Simulation summary

| formula | space group | functional | remark | result |
|---|---|---|---|---|
| RuPd2NiGe2 | P42/nmc | r2SCAN | - | volume 14.4 Å³/atom |
| BaMg₆AgAu₃ | Amm2 | vdW-DF3-opt1 | doubtful: it includes the strain energy of another functional's geometry | energy of mixing from BaMg6Ag4 and BaMg6Au4 in the P-6m2 structure -6.079 meV/atom |